Calculated properties

With harmonic transition-state theory on rev-vdW-DF2, we obtain for the reaction Cu(acac)2* → Cu(CH3C(O)CHC(CH2)O)(acac)* + H* on Al-terminated θ-CuAl2(001) precovered with 1.6 acac per nm² (1.83 nm² cell, acac: acetylacetonate) (remark: this method missed its lab check on clean surfaces' barriers; the surface itself rearranges; the layer rearranges into a higher form than its reference, and a lower one may exist; it may split as it lands; may be too fast, as any rise to the separated fragments isn't counted) a log10 of the forward rate constant in s⁻¹ (200 °C) of 2.3, a log10 of the forward rate constant in s⁻¹ (300 °C) of 4.0 and a log10 of the forward rate constant in s⁻¹ (400 °C) of 5.3.
Calculations on the reaction H2* → 2 H* on Ru(0001) precovered with 1.3 chd per nm² (1.59 nm² cell, chd: 1,3-cyclohexadiene) with harmonic transition-state theory on r²SCAN+rVV10//rev-vdW-DF2 (remark: the same calculation in rev-vdW-DF2 missed its lab check on clean surfaces' barriers; the search may have missed a lower arrangement of the layer) yield a log10 of the forward rate constant in s⁻¹ (200 °C) of 11.6, a log10 of the forward rate constant in s⁻¹ (300 °C) of 11.8, a log10 of the forward rate constant in s⁻¹ (400 °C) of 12.0, a log10 of the backward rate constant in s⁻¹ (300 °C, per site at unit coverages) of 6.0 and a log10 of the reaction probability per collision from the gas (300 °C, if the layer doesn't block it) of 0.0.
With harmonic transition-state theory on r²SCAN+rVV10//rev-vdW-DF2, we obtain for the reaction cyclo[C(CH2CH3)(SiH2)CHCHCHCH]* → (EtCp)* + SiH2* on Ni-terminated δ-Ni2Si(100) (axes b < a < c) (remark: the same calculation in rev-vdW-DF2 missed its lab check on barriers) a log10 of the forward rate constant in s⁻¹ (200 °C) of 3.4, a log10 of the forward rate constant in s⁻¹ (300 °C) of 5.2, a log10 of the forward rate constant in s⁻¹ (400 °C) of 6.5 and a log10 of the backward rate constant in s⁻¹ (300 °C, per site at unit coverages) of 2.7.
With harmonic transition-state theory on r²SCAN+rVV10//rev-vdW-DF2, we obtain for the dissociation step cyclo[CH2CHCHCHCHCH]_ads → C6H6_ads + H_ads on the Co(0001) slab (remark: the same calculation in rev-vdW-DF2 missed its lab check on barriers) a log10 of the forward rate constant in s⁻¹ (200 °C) of 9.4, a log10 of the forward rate constant in s⁻¹ (300 °C) of 10.1, a log10 of the forward rate constant in s⁻¹ (400 °C) of 10.6 and a log10 of the backward rate constant in s⁻¹ (300 °C, per site at unit coverages) of 3.5.